Calculated properties

PET-OMat-S+D3(BJ) (machine-learned potential) predicts that an ultrathin sheet of SnSSe has an energy of formation of -0.36 eV/atom.
PBEsol predicts that wurtzite BP (space group P63mc) has an energy of formation of -0.43 eV/atom. Experiment gives BP (cubic, F-43m) a formation enthalpy of -29 kcal/mol (295 K, from violet phosphorus).
PBE gives CsAu3O2 (space group No. 164) an energy of formation of -0.42 eV/atom.
LAK gives Hg6S5Se (space group No. 156) (remark: doubtful: it includes the strain energy of another functional's geometry) an energy of formation of -0.04 eV/atom.